Computed values

rocksalt YS, point defect Se_S, 25% Se-doped by BLYP => average DOS within approximately ±0.4 eV of the Fermi level 0.503 states/eV per atom
Ti2Ga5 (100) (P4/mbm), 9.0 Å slab by DFT-r2SCAN => work function 3.92 eV
Rb2Se5 (010) (C2/m), 12.7 Å slab by DFT-HSE06 => E_vac − E_CBM 3.04 eV
CaAuSb, (10-10) slab, film thickness ~8 Å by DFT-PBEsol => a-axis length 4.649 Å, unit-cell edge length b 7.611 Å, mean NN distance 2.794 Å, out-of-plane distance between the outermost atoms 6.851 Å
Eu2Zn3In (Cm) by DFT-PBEsol => E_form -0.37 eV atom⁻¹
Sc5Ge3 (P63/mcm), Sb substituting for Sc (8-fold site), 1 in 20 by DFT-PBEsol => substitution energy 2.02 eV
Na4H12N8C8O11F (Cm) by DFT (LDA) => calculated largest Eg near the Fermi energy 1.264 eV, calculated energy of the lowest unoccupied state relative to the highest occupied state 0.673 eV
InGa2Te3 (Cm) by HSEsol+SOC => calculated lowest direct band-gap energy E_dir 1.304 eV, hole effective mass (harmonic mean over directions) 0.301 m_0
NaIO3 (Pnma) by DFT-HSE06 => calculated largest Eg near the Fermi energy 5.239 eV, calculated energy of the lowest unoccupied state relative to the highest occupied state 5.239 eV
K2MgZrS4 (P2/m) by DFT-r2SCAN => θD from elastic constants 381.5 K
Sn2SiGe3 (P1), point defect Vac_Sn⁰ (next to 3 Ge and 1 Sn), pure-element reservoirs, 24-atom supercell by PET-OMat-S (machine-learned potential) => formation energy E_f 1.92 eV
AuSiAs (P1), Sn substituting for Si (site 2 of 2), 1 in 12 by DFT-r2SCAN => a-axis length 4.841 Å, unit-cell edge length b 4.843 Å, cell length c 6.270 Å, ⟨d⟩ from the doped site to its 4 NNs 2.595 Å, change in cell volume per atom 1.788 %
AgCuF6 (P312), neutral F vacancy, 24-atom cell, from the pure elements by r²SCAN+D4 => formation energy E_f 1.65 eV
Nb4InC2P (11-20) (P-6m2), 4.8 Å slab by r²SCAN+SOC (remark: doubtful: it includes the strain energy of another functional's geometry) => surface formation energy 2.33 J/m²
TaW2Mo5 (I4/mmm), neutral Mo-on-W antisite, 32-atom cell by SCAN+rVV10 => average DOS within approximately ±0.4 eV of the Fermi level 0.455 states/eV per atom
ordered PbSe0.5Te0.5 (100) (Pmmn), 8.8 Å slab by DFT-HSE06 => surface formation energy 0.20 J/m²